Computed values

LDA run on intermetallic YSn2 (space group Cmcm), (001) plane strained biaxially by +2.4% finished: average DOS within approximately ±0.2 eV of the Fermi level = 0.461 states/eV per atom, elastic strain energy = 10.05 meV per atom, average in-plane normal stress (+ tensile, − compressive) = 2.553 GPa
r²SCAN run on Zn3MgO (space group Pm-3m) finished: average DOS within approximately ±0.2 eV of the Fermi level = 0.300 states/eV per atom, elastic constant C11 = 70.91 GPa, elastic constant C12 = 85.54 GPa, elastic constant C44 = 27.48 GPa
HSEsol run on Al3PAs2 (space group P-3m1) finished: average DOS within approximately ±0.2 eV of the Fermi level = 0.261 states/eV per atom
PBEsol run on zirconium selenide Zr5Se4 (space group I4/m), +2% strain along [110], no Poisson relaxation finished: average DOS within approximately ±0.2 eV of the Fermi level = 0.651 states/eV per atom, elastic strain energy = 3.316 meV per atom, uniaxial normal stress (compression negative) = 2.435 GPa